## NTaW in P3m1, at the lattice parameters of TaWC
GGA-PBEsol results
mean nearest-neighbour distance: 2.141 Å
⟨d⟩ from the N site to its 6 NNs: 2.148 Å

## graphite (carbon) in P6$_{3}$/mmc, +3% shear, axes [1$\bar{1}$00] and [11$\bar{2}$0]
rev-vdW-DF2 results
mean nearest-neighbour distance: 1.410 Å
shortest C nearest-neighbour distance: 1.410 Å
longest C bond length in the first coordination shell: 1.438 Å

## ZrMo in Pm-3m, on the lattice of TiMo
GGA-PBEsol results
mean nearest-neighbour distance: 2.708 Å
⟨d⟩ from the Zr site to its 8 NNs: 2.708 Å

## Al$_{4}$Sr in I4/mmm, at the lattice parameters of SrGa$_{4}$
r²SCAN results
mean nearest-neighbour distance: 2.729 Å
average first-shell bond length around the Al site: 2.615 Å

## RuSiV in F$\bar{4}$3m, at the lattice parameters of VCoSi
GGA-PBEsol results
mean nearest-neighbour distance: 2.322 Å
⟨d⟩ from the Ru site to its 8 NNs: 2.322 Å

## AlCOW in P3m1, at the lattice parameters of AlWCN
r²SCAN results
mean nearest-neighbour distance: 1.926 Å
⟨d⟩ from the O site to its 4 NNs: 1.940 Å

## Sc$_{2}$C (discandium carbide) in R$\bar{3}$m, at the lattice parameters of Y$_{2}$C
GGA-PBEsol results
mean nearest-neighbour distance: 2.362 Å
⟨d⟩ from the Sc site to its 3 NNs: 2.362 Å

## Ni$_{2}$ScSn in Fm$\bar{3}$m, at the lattice parameters of ScNi$_{2}$Ga
GGA-PBEsol results
mean nearest-neighbour distance: 2.581 Å
⟨d⟩ from the Sn site to its 8 NNs: 2.581 Å

## ClCsO$_{3}$ in R3m, at the lattice parameters of RbO$_{3}$Cl
r²SCAN results
mean nearest-neighbour distance: 1.810 Å
⟨d⟩ from the Cs site to its 9 NNs: 3.088 Å

## zinc-blende aluminum arsenide, +1.6% strain along the [001] axis, no transverse cell relaxation
GGA-PBEsol results
mean nearest-neighbour distance: 2.473 Å
shortest As nearest-neighbour distance: 2.473 Å
longest As bond length in the first coordination shell: 2.473 Å

## NiAs-type PtSn in P63/mmc, -3.6% biaxial strain in the (0001) plane, other dimensions held
GGA-PBEsol results
mean nearest-neighbour distance: 2.668 Å
shortest Pt nearest-neighbour distance: 2.668 Å
longest Pt bond length in the first coordination shell: 2.721 Å

## HgY in Pm$\bar{3}$m, at the lattice parameters of YZn
GGA-PBEsol results
mean nearest-neighbour distance: 3.050 Å
⟨d⟩ from the Hg site to its 8 NNs: 3.050 Å